Simulation summary

1. clean Cu(111), reaction SiH2(NEt2)2 → C8H21N2Si* + H* (by C-H scission; SiH2(NEt2)2 = bis(diethylamino)silane) at a full inhibitor layer of butanethiol (bound by BuSH → C4H9S* + ½ H2; 6.1 per nm²), less one molecule per cell,, 1.48 nm² periodic slab model: r2SCAN+rVV10 (remark: an unconfirmed saddle) Bader net atomic charge of the reacting Cu at the saddle point 0.18 e, Bader net atomic charge of the reacting C at the saddle point -0.19 e, Bader net atomic charge of the reacting H at the saddle point -0.12 e
2. clean Ru(0001), reaction Ru(EtCp)2 → C14H17Ru* + H* (by C-H scission; Ru(EtCp)2 = bis(ethylcyclopentadienyl)ruthenium) at a full inhibitor layer of (diethylamino)trimethylsilane (bound by SiMe3(NEt2) → SiC7H18N* + ½ H2; 1.9 per nm²), less one molecule per cell,, 1.57 nm² periodic slab model: optB88-vdW//r2SCAN+rVV10 (remark: not checked against measurements; the inhibitors move aside, over an unknown barrier) ΔE_rxn (separated reactants → adsorbed products) -2.02 eV
3. beta-Si3N4 (0001) with 6.0 OH and 6.0 NH groups per nm², reaction O-H* + Ru(C6H6)(chd) → O-Ru(chd)(C6H6·H)* (Ru(C6H6)(chd) = (benzene)(1,3-cyclohexadiene)ruthenium), 1.50 nm² periodic slab model: rev-vdW-DF2//r2SCAN+rVV10 (remark: not checked against measurements; the slab has a lower form) ΔE_rxn (separated reactants → adsorbed products) 0.39 eV
4. a-HfO2 (6.7 OH/nm²), reaction O-H* + HfCp(NMe2)3 → O-Hf(C5H5)(NMe2)2* + HNMe2 (HfCp(NMe2)3 = (cyclopentadienyl)tris(dimethylamido)hafnium) at a full inhibitor layer of octylphosphonic acid (bound by OctPO3H2 + OH* → PC8H17O3* + H* + H2O; 5.0 per nm²), less one molecule per cell,, A = 1.19 nm², P = 10 Pa: transition-state theory on rev-vdW-DF2//r2SCAN+rVV10 (remark: not checked against measurements; from a constrained structure, not a true saddle; one patch of a glass that a learned potential made; the reference layer relaxed to a lower form; with estimated vibrations) decadic logarithm of the rate coefficient in s⁻¹ for reaction out of the adsorbed state at 250 °C -68.2
5. alpha-cristobalite SiO2(101) with 4.9 surface OCH3 sites/nm², reaction HfCl4 → HfCl3* + Cl* (opening one of the surface's Si-O bonds), 1.63 nm² periodic slab model: rev-vdW-DF2//r2SCAN+rVV10 (remark: not checked against measurements) ΔE_rxn (separated reactants → adsorbed products) 0.75 eV
6. bare Mo(110), reaction Si(OH)(OtBu)3 → Si(OH)(OtBu)2* + OtBu* (Si(OH)(OtBu)3 = tris(tert-butoxy)(hydroxy)silane) at a full inhibitor layer of butanethiol (bound by BuSH → C4H9S* + ½ H2; 5.9 per nm²), 1.54 nm² cell, gas at 10 Pa: transition-state theory on optB88-vdW//r2SCAN+rVV10 (remark: not checked against measurements; a structure isn't fully relaxed; a surface atom is drawn up, over an unknown barrier; from a constrained structure, not a true saddle; the final products' energy is unknown; with estimated vibrations) log10 of the site-normalised net rate (s⁻¹) at 150 °C, parallel reactions not considered -115.1, log10 of the site-normalised net rate (s⁻¹) at 250 °C, parallel reactions not considered -93.9, log10 of the site-normalised net rate (s⁻¹) at 350 °C, parallel reactions not considered -79.5
7. clean (100)-oriented TiN surface, Mo(CO)6 adsorbed on a full inhibitor layer of N,N-dimethylaniline (bound by PhNMe2 → C8H10N* + ½ H2; 2.2 per nm²), A = 1.78 nm², P = 10 Pa: transition-state theory on rev-vdW-DF2//r2SCAN+rVV10 (remark: not checked against measurements; with estimated vibrations) log10 of the equilibrium site occupancy (fraction of sites) by the intact molecule at 250 °C, neglecting reactions -9.5
8. clean W(110), reaction [C6H6N]* + HfCp2Me2 → Me* + [C6H6N]Hf(C5H5)2Me* (HfCp2Me2 = bis(cyclopentadienyl)dimethylhafnium) at a full inhibitor layer of aniline (bound by aniline → C6H6N* + ½ H2; 2.7 per nm²), A = 1.48 nm², P = 10 Pa: transition-state theory on optB88-vdW//r2SCAN+rVV10 (remark: not checked against measurements; from a constrained structure, not a true saddle; its electronic state is in doubt; with estimated vibrations) Arrhenius activation energy for reaction from the adsorbed state (250 °C) 0.07 eV, decadic logarithm of the rate coefficient in s⁻¹ for reaction out of the adsorbed state at 250 °C 9.3, lg(rf / s⁻¹) per site, reverse reaction excluded, T = 250 °C 3.6